Simulation summary

tetragonal Rb2AsOF5 [I4mm, #107], (100)-oriented surface, film thickness 11.8 Å
functional: HSE06
mean distance to the nearest neighbour: 2.021 Å
distance between the film's outermost nuclei: 11.22 Å
shortest distance between two atoms: 1.652 Å

orthorhombic InAl2N3 [Imm2, #44], (100)-oriented surface, film thickness 9.6 Å
functional: HSE06
mean distance to the nearest neighbour: 1.887 Å
distance between the film's outermost nuclei: 8.197 Å
shortest distance between two atoms: 1.777 Å

tetragonal CsRbCaCl4 [I4mm, #107], (100)-oriented surface, film thickness 10.6 Å
functional: r²SCAN
mean distance to the nearest neighbour: 2.877 Å
distance between the film's outermost nuclei: 8.405 Å
shortest distance between two atoms: 2.664 Å

orthorhombic Hf2Zn2Ga [Cmmm, #65], (110)-oriented surface, film thickness 8.0 Å
functional: r²SCAN
mean distance to the nearest neighbour: 2.658 Å
distance between the film's outermost nuclei: 6.649 Å
shortest distance between two atoms: 2.393 Å

monoclinic SnFBr [P2_1/m, #11], 2D form, 2-layer-thick film
functional: r2SCAN+rVV10
mean distance to the nearest neighbour: 2.380 Å
height between the outermost atoms: 9.021 Å
mean spacing of the layers: 5.609 Å

tetragonal CaAg2Zn2 [I4/mmm, #139], (100)-oriented surface, film thickness 4.2 Å
functional: r²SCAN
mean distance to the nearest neighbour: 2.681 Å
distance between the film's outermost nuclei: 2.440 Å
shortest distance between two atoms: 2.512 Å

orthorhombic AuCu5 [Cmmm, #65], (100)-oriented surface, film thickness 7.3 Å
functional: r²SCAN
mean distance to the nearest neighbour: 2.510 Å
distance between the film's outermost nuclei: 5.720 Å
shortest distance between two atoms: 2.463 Å

tetragonal Co3Pt [I4/mmm, #139], (100)-oriented surface, film thickness 3.6 Å
functional: PBEsol
mean distance to the nearest neighbour: 2.383 Å
distance between the film's outermost nuclei: 2.325 Å
shortest distance between two atoms: 2.347 Å

orthorhombic Pd6Au5In [Immm, #71], (001)-oriented surface, film thickness 18.7 Å
functional: r²SCAN
mean distance to the nearest neighbour: 2.762 Å
distance between the film's outermost nuclei: 17.11 Å
shortest distance between two atoms: 2.709 Å

cubic IrRhAl2 [Fm-3m, #225], (110)-oriented surface, film thickness 4.2 Å
functional: r²SCAN
mean distance to the nearest neighbour: 2.542 Å
distance between the film's outermost nuclei: 2.140 Å
shortest distance between two atoms: 2.533 Å

cubic CoCu2 [Fm-3m, #225], (111)-oriented surface, film thickness 6.3 Å
functional: PBEsol
mean distance to the nearest neighbour: 2.315 Å
distance between the film's outermost nuclei: 3.842 Å
shortest distance between two atoms: 2.299 Å

AuSn [P4/mmm], (110) surface, 4.9 Å film
functional: r²SCAN
mean distance to the nearest neighbour: 2.907 Å
distance between the film's outermost nuclei: 2.826 Å
shortest distance between two atoms: 2.907 Å